Calculated properties

We ran hybrid DFT (HSE06) on the Zr-Cu-Al compound ZrCu4Al8 [I4/mmm, no. 139] (remark: doubtful: it includes the strain energy of another functional's geometry) and found that its heat of formation is -0.27 eV/atom. When UNi2Ge2 (uranium nickel germanide) [I4/mmm, no. 139] is calculated with hybrid DFT (HSE06) (remark: not the ground state), the heat of formation is -0.68 eV/atom. When BaLa2SnO6 (barium lanthanum tin oxide) [P4/mmm, no. 123] is calculated with DFT (r2SCAN), the mass per unit volume is 5.619 g/cm3, the mean nearest-neighbour distance is 2.449 angstrom, the a-axis lattice constant is 4.529 angstrom, the c-axis length is 9.076 angstrom and the average nearest-neighbor distance at the 6-coordinate La site is 2.266 angstrom. When Ru2CoNiSi4 (ruthenium cobalt nickel silicide) [Cmmm, no. 65] (under biaxial strain of +1.5% in the (010) plane) is calculated with DFT (PBEsol), the energy difference ΔE with respect to the unstrained lattice is 4.304 meV atom⁻¹ and the mean in-plane stress σ_∥ (positive = tensile) is 4.012 GPa. We ran DFT (PBEsol) on S2Sc2Se [Immm, no. 71] and found that its mean atomic volume is 22.0 A^3/atom. We ran DFT (PBEsol) on VNiSi (vanadium nickel silicide) [P-62m, no. 189] (remark: not the ground state; without LO-TO splitting) and found that its highest-frequency Γ mode without LO–TO splitting is 446 cm-1. We ran hybrid DFT (HSE06) on CSe2 [P42/mnm] (started as P41212) (remark: doubtful: it includes the strain energy of another functional's geometry) and found that its structural energy difference relative to the P42/mnm form is -4.81 meV atom⁻¹. We ran hybrid DFT (HSE06) on AsIn3Se4Zn [P1, no. 1] (P1 site ordering, fraction of unlike pairs = 39%) and found that its heat of formation is -0.64 eV/atom. When VSn2Pt2S10 (vanadium tin platinum sulfide) [P-3m1, no. 164] is calculated with r²SCAN+rVV10, the maximum site-projected spin moment is 1.316 μ_B. When the Fe-Zn-Ga compound Fe4ZnGa [C2/m, no. 12] (FM configuration) is calculated with DFT (r2SCAN), the total magnetic moment per atom is 1.57 μB per atom. When MnZn12 [Im-3] is calculated with OFR2, the density of states within about 0.4 eV of the Fermi energy is 0.396 states/eV per atom, the spin polarization around the Fermi energy is -11.12 % and the maximum site-projected spin moment is 3.187 μ_B. We ran r²SCAN+rVV10 on C6H12N2O4 [P-1, no. 2] and found that its lowest photon energy hν with α ≥ 10 μm⁻¹ is 4.035 eV, its reflectance (589 nm) is 7.102 %, its refractive index n (λ = 589 nm) is 1.727, its Im(ñ) at 589 nm is 0.000, its refractive index n (λ = 193 nm) is 1.772 and its Im(ñ) at 193 nm is 0.029. When CdAl2O4 [Imma] is calculated with DFT (PBEsol), the mean atomic volume is 10.6 A^3/atom. When Fe6AlGaSi4 (iron aluminum gallium silicide) [P6/mmm, no. 191] is calculated with DFT (r2SCAN), the density of states within about 0.4 eV of the Fermi energy is 0.436 states/eV per atom, the spin polarization around the Fermi energy is -29.69 %, the Hill shear modulus is 102.2 GPa, the isotropic Young's modulus in the Voigt–Reuss–Hill (VRH) scheme is 249.8 GPa, the second-order elastic constant C11 is 323.4 GPa and the second-order elastic constant C12 is 86.80 GPa. When Ti2Fe2Rh2AlGa [P-4m2] is calculated with PBEsol+DMFT, the largest lasting magnetic moment of any d shell in the paramagnetic regime is 0.086 μ_B, the largest instantaneous d-shell magnetic moment is 1.677 μ_B and the quasi-particle mass in units of the bare band mass is 1.380. We ran DFT (PBEsol) on C2SiTa [P-4m2, no. 115] (lattice fixed to that of TiSiC2) and found that its minimum optical phonon frequency ω_min at the Γ point (imaginary modes negative) is 175.1 cm-1. When CLiNO [R3m, no. 160] is calculated with hybrid DFT (HSE06), the theoretical minimum direct energy gap is 6.497 eV. We ran rVV10 on C10H10O4Te2 [P-1, no. 2] (at p = 1 GPa) and found that its mean atomic volume is 10.6 A^3/atom. We ran optB86b-vdW on CO2 [Cmce, no. 64] (at p = 1 GPa) and found that its conduction-band effective mass is 0.75 m0. We ran PET-MAD-S 1.6+D3(BJ) (machine-learned potential) on S4SeTe3W4 [Cm, no. 8] (-2.4% [010] uniaxial strain) and found that its mean atomic volume is 20.6 A^3/atom. When MgNi2Te3 [P6322] (-0.8% biaxial strain in the (0001) plane) is calculated with hybrid DFT (HSE06), the mean atomic volume is 20.4 A^3/atom. We ran DFT (PBEsol) on CrAg5 [Cmmm] (spins parallel) and found that its theoretical E_gap is 0.00 eV. When Zn3Sb2 (zinc antimonide) [P-3m1, no. 164] is calculated with DFT (r2SCAN), the theoretical E_gap is 0.00 eV. We ran r²SCAN+D3(BJ) on CdGeNSr2 [P2_1/m, no. 11] (under biaxial strain of -2% in the (001) plane) and found that its density of states within about 0.2 eV of the Fermi energy is 0.417 states/eV per atom and its mean in-plane stress σ_∥ (positive = tensile) is -2.230 GPa. We ran hybrid DFT (HSE06) on the Ni-Cu-Al compound NiCu6Al [P4/mmm, no. 123] and found that its theoretical E_gap is 0.00 eV. We ran HSE12 on CdCu2Se2SiTe2 [C2, no. 5] and found that its theoretical minimum direct energy gap is 1.632 eV and its 50th-percentile optical transition energy is 5.182 eV. We ran OFR2 on Ge2NZr6 [P-31m, no. 162] and found that its heat of formation is -0.60 eV/atom. We ran r²SCAN+rVV10 on Bi2GaSbTe6 [Cm, no. 8] and found that its conduction-band effective mass is 0.23 m0. When C3H4I2O2 [P21/c] (at 1 GPa) is calculated with r²SCAN+D3(BJ), the theoretical E_gap is 2.88 eV. We ran HSE06+BSE on CH3Br [Cmc2_1, no. 36] and found that its lowest direct exciton binding energy is 2.616 eV, its energy of the first bright exciton is 5.006 eV and its n(589 nm) with excitonic effects is 1.712. When TiSnTaS6 (titanium tin tantalum sulfide) [R3, no. 146] ((0001) biaxial strain, ε_∥ = +1.6%, ε_⊥ = 0) is calculated with TASK, the density of states within about 0.2 eV of the Fermi energy is 0.200 states/eV per atom. We ran DFT (LDA) on PbSn2ZnS4 [P4mm] (remark: doubtful: it includes the strain energy of another functional's geometry) and found that its heat of formation is -0.54 eV/atom.